Calculated properties

Within r²SCAN+rVV10, Bi2MnY6 [P-62m, #189] is found to have a B_0 of 57 GPa.